Computed values

At the r2SCAN level, AlCa on amorphous Al2O3 (remark: a learned potential made the glass; this method failed a lab check: effective work function on HfO₂) shows an effective metal work function of 3.22 eV.
At the r2SCAN level, the a-HfO2–AuCo interface (remark: a learned potential made the glass; this method failed a lab check: effective work function on HfO₂) shows an effective metal work function of 4.64 eV.
At the r2SCAN level, the a-ZrO2–CaTa interface (remark: a learned potential made the glass; this method failed a lab check: effective work function on HfO₂) shows an effective metal work function of 3.56 eV.
At the r2SCAN level, the a-ZrO2–CaPt interface (remark: a learned potential made the glass; this method failed a lab check: effective work function on HfO₂) shows an effective metal work function of 3.63 eV.
At the r2SCAN level, Ti3Pt on amorphous Al2O3 (remark: a learned potential made the glass; this method failed a lab check: effective work function on HfO₂) shows an effective metal work function of 3.80 eV.
According to r2SCAN, the a-SiO2–Pt3Co interface (remark: a learned potential made the glass) has an effective metal work function of 5.08 eV, a vacuum work function of the electrode cleaved from the insulator of 5.37 eV and a work per unit area to separate the interface without relaxation of 0.373 J/m2.
According to r2SCAN, the a-ZrO2–Au3Al interface (remark: a learned potential made the glass; this method failed a lab check: effective work function on HfO₂) has an effective metal work function of 4.18 eV.
At the r2SCAN level, Mg3Pt on amorphous ZrO2 (remark: a learned potential made the glass; this method failed a lab check: effective work function on HfO₂) shows an effective metal work function of 3.52 eV.
According to r2SCAN, the a-Al2O3–Ir3In interface (remark: a learned potential made the glass; this method failed a lab check: effective work function on HfO₂) has an effective metal work function of 4.42 eV.
At the r2SCAN level, the a-SiO2–La3Ba interface (remark: a learned potential made the glass) shows an effective metal work function of 2.97 eV and a vacuum work function of the electrode cleaved from the insulator of 2.29 eV.
According to r2SCAN, HfLa on amorphous HfSiO4 (remark: a learned potential made the glass; this method failed a lab check: effective work function on HfO₂) has an effective metal work function of 3.72 eV.
At the r2SCAN level, the a-ZrO2–PtRe interface (remark: a learned potential made the glass; this method failed a lab check: effective work function on HfO₂) shows an effective metal work function of 4.60 eV.